When a neutral Cr vacancy (site 3 of 3) in monoclinic Cr5S8 [C2/m] (calculated in a cell of 26 atoms) is calculated with r²SCAN (remark: not the ground state; doubtful: the result may owe much to the strain of another method's geometry), the net spin moment of the cell is 22.02 μB. When Ga-site Al (14-fold site) in tetragonal Rh2NiGa3 [P4/mmm] (1 of 12 replaced) is calculated with PBEsol, the density of states within about 0.4 eV of the Fermi level is 0.454 states/eV per atom. We ran N12 on a 2D sheet of monoclinic PbCdBr2I2 [C2/m] (1L nanosheet) (remark: doubtful: it includes the strain energy of another functional's geometry) and found that its energy of formation is -0.74 eV/atom. When Rb2PdF6 [Fm-3m] is calculated with PBEsol, the computed smallest direct gap is 2.321 eV. We ran PBEsol on orthorhombic Sn2GeSiO8 [Imm2] and found that its energy of formation is -1.91 eV/atom. We ran HISS on C-site Ge in hexagonal WMo2C3 [P-62m] (1 of 18 replaced) and found that its density of states within about 0.4 eV of the Fermi level is 0.145 states/eV per atom. When a (110) slab of tetragonal Ag4Cu [I4/m] (13.4-Å-thick slab) is calculated with r²SCAN, the density of states within about 0.2 eV of the Fermi level is 0.270 states/eV per atom. When the (11-20) surface of CdInAsS [R3m] (12.7 Å film) is calculated with HSE06, the computed smallest direct gap is 1.665 eV.